DFT results

PtCo3Ir (R3m) | PBEsol+DMFT | largest persistent d-electron local moment in the paramagnet: 1.025 Bohr magnetons | largest equal-time local magnetic moment of any d shell: 1.707 Bohr magnetons | mass enhancement m*/m: 2.179